First-principles data

HSE gives interstitial O near the interface of HfO2/SiO2 on Si(001) (model 2) (3.2 Å into the amorphous HfO2 from interface 3, the second interface of SiO2 with HfO2, bonded to 1 Hf + 1 Si at charge -2) (remark: one site in one model; the defect moves or rebonds away from this site) a net magnetic moment (spin only) in charge state -2 of 0.00 Bohr magnetons, an O–Si bond length, the shortest bond of the O atom, in charge state -2 of 1.596 Å and an intrinsic atomic orbital charge, O atom, q = -2 of -0.90 e. HSE predicts that C interstitial near the interface of SiO$_{2}$ on both c-plane faces of 4H-SiC (model no. 3) (0.6 Å deep in amorphous SiO$_{2}$ (interface 2, C-face 4H-SiC(000$\bar{1}$)/SiO$_{2}$), Q = +2: 1 C, 1 O, Q = -2: 1 C, 1 H, 1 O, 1 Si) (remark: one site in one model; the defect moves or rebonds away from this site) has a net magnetic moment (spin only) in charge state -1 of 1 Bohr magnetons, a C–O bond length, the shortest bond of the C atom, in charge state -1 of 1.245 Å, an intrinsic atomic orbital charge, C atom, q = -1 of 0.60 e and a peak single-atom spin from Hirshfeld population analysis, on Si, in the -1 charge state of 0.59 Bohr magnetons. RPBE-D3(0) on r²SCAN+rVV10 geometries gives one P atom on a free-standing h-BN monolayer with a single-hexagon pore (six atoms removed), each of the 6 pore-edge atoms saturated by one H (in the landing configuration) a net spin magnetic moment μ$_{s}$ of 1 Bohr magnetons. HSE predicts that V_O with extra H near the Al$_{2}$O$_{3}$-on-4H-SiC(0001) interface (a-Al$_{2}$O$_{3}$, 0.8 Å from interface 1 with the Si-terminated (0001) face of 4H-SiC) (remark: one site in one model; the passivant doesn't stay bonded at the defect) has a net magnetic moment (spin only) in charge state +3 of 0.00 Bohr magnetons, a H–O bond length, the shortest bond of the H atom, in charge state +3 of 0.975 Å and an intrinsic atomic orbital charge, H atom, q = +3 of 0.41 e. HSE06+D3(BJ) gives the Cl-decorated V_S near the interface between amorphous SiO$_{2}$ and monolayer MoS$_{2}$ (1.5 Å from interface 1 in monolayer MoS$_{2}$) (remark: one site in one model) a net magnetic moment (spin only) in charge state -1 of 2 Bohr magnetons, a Cl–Mo bond length, the shortest bond of the Cl atom, in charge state -1 of 2.491 Å, an intrinsic atomic orbital charge, Cl atom, q = -1 of -0.32 e and a peak single-atom spin from Hirshfeld population analysis, on Mo, in the -1 charge state of 0.76 Bohr magnetons. HSE gives a V_O + H + F complex near the a-HfO$_{2}$/a-InGaZnO$_{4}$ interface (in the amorphous HfO$_{2}$, 5.7 Å away from interface 1) (remark: one site in one model) a net magnetic moment (spin only) in charge state 0 of 0.00 Bohr magnetons. HSE predicts that Zn on Al's site near the interface of amorphous Al2O3 on amorphous In3GaZn2O8 (1.3 Å into the amorphous Al2O3 from interface 1, at a site bonded to 4 O) (remark: one site in one model) has a net magnetic moment (spin only) in charge state +1 of 0.00 Bohr magnetons, a Zn–O bond length, the shortest bond of the Zn atom, in charge state +1 of 1.907 Å and an intrinsic atomic orbital charge, Zn atom, q = +1 of 1.55 e. HSE predicts that the oxygen vacancy with 2 adjacent Hf replaced by 2 La near the interface between amorphous HfO$_{2}$ and amorphous SiO$_{2}$ (in the amorphous HfO$_{2}$, 1.2 Å away from interface 1) (remark: one site in one model) has a net magnetic moment (spin only) in charge state 0 of 0.00 Bohr magnetons. HSE06+D3(BJ) predicts that an O vacancy near the interface of amorphous HfO2 on monolayer WSe2 (3.2 Å into the amorphous HfO2 from interface 1, at a site bonded to 3 Hf) (remark: one site in one model; the defect moves or rebonds away from this site) has a net magnetic moment (spin only) in charge state 0 of 0.00 Bohr magnetons and a R$_{min}$(Hf-Hf) across the vacancy (charge 0) of 3.33 Å. HSE06+D3(BJ) gives a Se vacancy with added F near the interface of h-BN on monolayer WSe2 (1.6 Å from interface 1 in monolayer WSe$_{2}$) (remark: one site in one model) a net magnetic moment (spin only) in charge state 0 of 1 Bohr magnetons, a F–W bond length, the shortest bond of the F atom, in charge state 0 of 2.143 Å, an intrinsic atomic orbital charge, F atom, q = 0 of -0.51 e and a peak single-atom spin from Hirshfeld population analysis, on W, in the 0 charge state of 0.77 Bohr magnetons. HSE06+D3(BJ) predicts that interstitial H near the interface of amorphous Al2O3 on monolayer MoS2 (5.7 Å into the amorphous Al2O3 from interface 2, bonded to 1 O at charge +1, bonded to 2 Al at charge -1) (remark: one site in one model) has a net magnetic moment (spin only) in charge state 0 of 1 Bohr magnetons, a H–Al bond length, the shortest bond of the H atom, in charge state 0 of 1.911 Å, an intrinsic atomic orbital charge, H atom, q = 0 of 0.07 e and a peak single-atom spin from Hirshfeld population analysis, on H, in the 0 charge state of 0.46 Bohr magnetons. HSE gives interstitial O near SiO$_{2}$ on polar GaN faces (0.2 Å into the GaN from interface 1, the Ga face, (0001), of GaN against SiO2, bonded to 4 Ga at charge +2, bonded to 3 Ga at charge -2) (remark: one site in one model) a net magnetic moment (spin only) in charge state 0 of 0.00 Bohr magnetons, an O–N bond length, the shortest bond of the O atom, in charge state 0 of 1.491 Å and an intrinsic atomic orbital charge, O atom, q = 0 of -0.49 e. HSE gives a P vacancy near the interface between HfO$_{2}$ and In-terminated InP(001) (at 8.0 Å into InP off interface 1, the cation-terminated InP (001) upper face bordering HfO$_{2}$, with bonds to 4 In) (remark: one site in one model) a net magnetic moment (spin only) in charge state -1 of 0.00 Bohr magnetons and a R$_{min}$(In-In) across the vacancy (charge -1) of 3.06 Å. RPBE-D3(0) on r²SCAN+rVV10 geometries gives one N atom on free-standing graphene with a V$_{6}$ pore whose 6 edge carbons are each capped by one H (in the landing configuration) (remark: bonds of the sheet break open) a net spin magnetic moment μ$_{s}$ of 1 Bohr magnetons. HSE gives a near-interface Si vacancy, SiO$_{2}$ on relaxed (001) Si$_{0.5}$Ge$_{0.5}$ (distance into Si$_{0.5}$Ge$_{0.5}$ from interface 2: 8.9 Å, first coordination shell of 2 Ge and 2 Si) (remark: one site in one model) a net magnetic moment (spin only) in charge state +1 of 1 Bohr magnetons, a R$_{min}$(Ge-Ge) across the vacancy (charge +1) of 3.12 Å and a peak single-atom spin from Hirshfeld population analysis, on Si, in the +1 charge state of 0.46 Bohr magnetons. HSE predicts that interstitial H near the interface of orthorhombic HfO2(100) on amorphous Al2O3 (1.5 Å into the orthorhombic HfO2 from interface 1, bonded to 1 Hf + 1 O at charge +1, bonded to 2 Hf at charge -1) (remark: one site in one model) has a net magnetic moment (spin only) in charge state +1 of 0.00 Bohr magnetons, a H–O bond length, the shortest bond of the H atom, in charge state +1 of 1.008 Å and an intrinsic atomic orbital charge, H atom, q = +1 of 0.35 e. HSE gives interstitial H in the near-interface region of the HfO$_{2}$/In-terminated InAs(001) system (6.2 Å into the InAs from interface 1, the upper cation-terminated (001) face of InAs against HfO2, bonded to 1 As at charge +1, bonded to 1 In at charge -1) (remark: one site in one model) a net magnetic moment (spin only) in charge state 0 of 1 Bohr magnetons, a H–As bond length, the shortest bond of the H atom, in charge state 0 of 1.544 Å, an intrinsic atomic orbital charge, H atom, q = 0 of -0.01 e and a peak single-atom spin from Hirshfeld population analysis, on In, in the 0 charge state of 0.30 Bohr magnetons. HSE gives near-interfacial oxygen vacancy in the HfO$_{2}$/GaAs(110) system (0.0 Å deep in GaAs, measured from interface 1 (upper (110) face of GaAs against HfO$_{2}$), 1 Ga + 1 Hf neighbours) (remark: one site in one model) a net magnetic moment (spin only) in charge state 0 of 0.00 Bohr magnetons and a minimum Ga-Hf distance across the vacancy (q = 0) of 2.97 Å. HSE predicts that interstitial H near the interface of HfO2/SiO2 on Si0.5Ge0.5(001) strained to Si (1.3 Å into the amorphous SiO2 from interface 1, the upper (001) face of Si0.5Ge0.5 against SiO2, bonded to 1 Si at charge +1, bonded to 1 Si at charge -1) (remark: one site in one model; its rebonding leaves an atom further out short of a bond) has a net magnetic moment (spin only) in charge state 0 of 1 Bohr magnetons, a H–Si bond length, the shortest bond of the H atom, in charge state 0 of 1.476 Å, an intrinsic atomic orbital charge, H atom, q = 0 of -0.16 e and a peak single-atom spin from Hirshfeld population analysis, on Ge, in the 0 charge state of 0.43 Bohr magnetons. HSE gives an O vacancy with added NH near the interface of amorphous SiO$_{2}$ on amorphous InGaZnO$_{4}$ (in the amorphous SiO$_{2}$, 0.3 Å away from interface 1) (remark: one site in one model; the passivant doesn't stay bonded at the defect) a net magnetic moment (spin only) in charge state +1 of 1 Bohr magnetons and a peak single-atom spin from Hirshfeld population analysis, on N, in the +1 charge state of 0.78 Bohr magnetons. HSE predicts that a Si dangling bond (backed by three Si) with added NH2 near the interface of nitrided SiO2 on Si(001) (1.4 Å from interface 1 on the Si side) (remark: one site in one model; its depth differs with its charge) has a net magnetic moment (spin only) in charge state 0 of 0.00 Bohr magnetons. HSE gives oxygen interstitial near the heterointerface of an amorphous Al$_{2}$O$_{3}$ film on amorphous InGaZn$_{4}$O$_{7}$ (site in a-Al$_{2}$O$_{3}$ at 5.1 Å from interface no. 1, coordinated by 3 Al in the 0 state and by 3 Al in the -2 state) (remark: one site in one model; the defect moves or rebonds away from this site) a net magnetic moment (spin only) in charge state 0 of 0.00 Bohr magnetons, an O–Al bond length, the shortest bond of the O atom, in charge state 0 of 1.747 Å and an intrinsic atomic orbital charge, O atom, q = 0 of -0.89 e. HSE gives near-interfacial nitrogen vacancy in the Al$_{2}$SiO$_{5}$/GaN(0001) system (3.5 Å into the GaN from interface 2 (N-face (000$\bar{1}$) GaN against Al$_{2}$SiO$_{5}$), site bonded to 4 Ga) (remark: one site in one model) a net magnetic moment (spin only) in charge state -1 of 0.00 Bohr magnetons and a R$_{min}$(Ga-Ga) across the vacancy (charge -1) of 2.70 Å. HSE predicts that a Si vacancy near the Si$_{3}$N$_{4}$/Si(001) interface (d = 9.3 Å into Si from interface 1, 4 bonded Si neighbours) (remark: one site in one model; the defect moves or rebonds away from this site) has a net magnetic moment (spin only) in charge state -1 of 1 Bohr magnetons, a R$_{min}$(Si-Si) across the vacancy (charge -1) of 2.41 Å and a peak single-atom spin from Hirshfeld population analysis, on Si, in the -1 charge state of 0.43 Bohr magnetons. HSE predicts that an O vacancy in the interfacial region of orthorhombic Hf$_{0.5}$Zr$_{0.5}$O$_{2}$(100) on amorphous Al$_{2}$O$_{3}$ (5.1 Å deep in the a-Al$_{2}$O$_{3}$ layer measured from interface 1, bonded to 3 Al) (remark: one site in one model) has a net magnetic moment (spin only) in charge state +1 of 1 Bohr magnetons, a R$_{min}$(Al-Al) across the vacancy (charge +1) of 3.09 Å and a peak single-atom spin from Hirshfeld population analysis, on Al, in the +1 charge state of 0.38 Bohr magnetons. HSE gives the Si_2O≡Si• dangling bond with added CH$_{3}$, near the HfO$_{2}$/Si(001) interface (0.5 Å deep in Si, interface 1, top HfO$_{2}$/Si(001) interface) (remark: one site in one model) a net magnetic moment (spin only) in charge state 0 of 0.00 Bohr magnetons. HSE gives near-interface H interstitial in Si$_{2}$N$_{2}$O/Si(001) (site in a-Si$_{2}$N$_{2}$O at 0.8 Å from interface no. 1, coordinated by 1 Si in the +1 state and by 1 Si in the -1 state) (remark: one site in one model) a net magnetic moment (spin only) in charge state 0 of 1 Bohr magnetons, a H–Si bond length, the shortest bond of the H atom, in charge state 0 of 1.467 Å, an intrinsic atomic orbital charge, H atom, q = 0 of -0.14 e and a peak single-atom spin from Hirshfeld population analysis, on Si, in the 0 charge state of 0.29 Bohr magnetons. HSE gives an O vacancy with added H near the interface of amorphous ZrO2 on amorphous Al2O3 (5.4 Å into the amorphous ZrO2 from interface 1) (remark: one site in one model; its depth differs with its charge) a net magnetic moment (spin only) in charge state 0 of 1 Bohr magnetons, a H–Zr bond length, the shortest bond of the H atom, in charge state 0 of 2.014 Å, an intrinsic atomic orbital charge, H atom, q = 0 of -0.28 e and a peak single-atom spin from Hirshfeld population analysis, on Zr, in the 0 charge state of 0.25 Bohr magnetons. HSE predicts that Si_Hf near the o-phase Hf$_{0.5}$Zr$_{0.5}$O$_{2}$(100)/amorphous SiO$_{2}$ heterointerface (4.5 Å from interface 1 on the orthorhombic Hf$_{0.5}$Zr$_{0.5}$O$_{2}$ side, site coordinated by 7 O) (remark: one site in one model) has a net magnetic moment (spin only) in charge state 0 of 0.00 Bohr magnetons, a Si–O bond length, the shortest bond of the Si atom, in charge state 0 of 1.616 Å and an intrinsic atomic orbital charge, Si atom, q = 0 of 1.70 e. HSE predicts that a near-interface V_O plus H for Al$_{2}$O$_{3}$ on As-terminated In$_{0.5}$Ga$_{0.5}$As(001) (1.8 Å deep in a-Al$_{2}$O$_{3}$ from interface 1 (top As-terminated (001) surface of In$_{0.5}$Ga$_{0.5}$As)) (remark: one site in one model) has a net magnetic moment (spin only) in charge state -1 of 0.00 Bohr magnetons, a H–Al bond length, the shortest bond of the H atom, in charge state -1 of 1.754 Å and an intrinsic atomic orbital charge, H atom, q = -1 of -0.28 e. HSE06+D3(BJ) gives an O vacancy with added 2 F near the interface of amorphous HfO2 on monolayer MoS2 (1.1 Å into the amorphous HfO2 from interface 1) (remark: one site in one model) a net magnetic moment (spin only) in charge state 0 of 0.00 Bohr magnetons. HSE predicts that Ge substituting for the Ga of a Ga dangling bond with three N back-bonds near the interface of SiO$_{2}$ on the polar faces of Al$_{0.25}$Ga$_{0.75}$N (Al$_{0.25}$Ga$_{0.75}$N side of interface 1 with SiO$_{2}$ (Al$_{0.25}$Ga$_{0.75}$N(0001), metal polarity), distance 0.6 Å) (remark: one site in one model; the defect moves or rebonds away from this site) has a net magnetic moment (spin only) in charge state -2 of 0.00 Bohr magnetons, a Ge–N bond length, the shortest bond of the Ge atom, in charge state -2 of 1.936 Å and an intrinsic atomic orbital charge, Ge atom, q = -2 of 0.64 e.